Calculated properties

With r2SCAN+rVV10, we obtain for a neutral Mg atom on Al's site in clean AlAs(110) (1.36 nm² cell) a ⟨d(Mg–host)⟩ for the bonds of Mg in the top atomic layer of 2.55 Å, a mean Mg–host bond length with Mg one atomic layer below the topmost layer of 2.59 Å, a d_mean of the Mg–host bonds, Mg in the 3rd atomic layer of 2.57 Å, a fourth-layer mean Mg–host bond length of 2.56 Å and an average Mg–host bond length for Mg in the sixth atomic layer of 2.56 Å.